Simulation summary

[r²SCAN + spin-orbit coupling] K2Ca2USe6 in C2/m: VB spin splitting = 0.00 meV, VB spin-splitting coefficient α = 0.00 eV Å, spin splitting of the conduction band = 0.00 meV, coefficient α of the linear-in-k spin splitting in the conduction band = 0.00 eV Å
[r²SCAN] MgInGaS4 in Imma: a-axis hole mass m_h,a = 0.70 mₑ, c-axis hole effective mass = 1.3 mₑ, m_h* (∥ b) = 2.4 mₑ
[r²SCAN+U] Ba₂FeTiO₆ in P3m1: ΔE_f = -2.78 eV per atom
[r²SCAN+rVV10 shifted to the HSE06 gap] Na₂AgSb in Cmcm: refractive index n_a at 589 nm = 3.38, b-axis refractive index at 589 nm = 5.20, refractive index along the c axis at 589 nm = 3.52
[r²SCAN] SrPt₂In in R3̄m: R at λ = 450 nm = 44 %, R at λ = 550 nm = 57 %, R at λ = 633 nm = 60 %, R at λ = 650 nm = 60 %
[r²SCAN+rVV10] Cs₂RbCu₂Br₆ in C2/m: average volume per atom = 36.9 Å³ per atom
[r²SCAN] SrMgCuSn2 in I-4m2: wavelength at the reflectance minimum = 410 nm, reflectivity at the dip wavelength = 43 %
[r²SCAN+rVV10] LaHf₄Se₈ in R3̄m: interband ε_2 at 0.5 eV = 15, interband ε_2 at 0.75 eV = 4.3, interband ε_2 at 1 eV = 1.2, interband ε_2 at 1.25 eV = 0.55, interband ε_2 at 1.5 eV = 0.38, interband ε_2 at 2 eV = 1.7
[r²SCAN] Y4RuIr in P21/c: Y 4d partial density of states at the Fermi level per eV per Y atom = 0.46, Ru 4d partial density of states at the Fermi level per eV per Ru atom = 0.19, Ir 5d partial density of states at the Fermi level per eV per Ir atom = 0.11
[r²SCAN] Ni₈AlSi₂ in Immm: average Bader volume of Ni = 11.9 Å^3, average Bader volume of Al = 5.0 Å^3, average Bader volume of Si = 10.4 Å^3
[r²SCAN+rVV10] VMoS₄ in P6̄m2: average Bader volume of V = 8.8 Å^3, average Bader volume of Mo = 12.4 Å^3, average Bader volume of S = 21.5 Å^3
[r²SCAN] Au₃InSb₂ in I4/mmm: R at λ = 450 nm = 81 %, R at λ = 550 nm = 83 %, R at λ = 633 nm = 82 %, R at λ = 650 nm = 81 %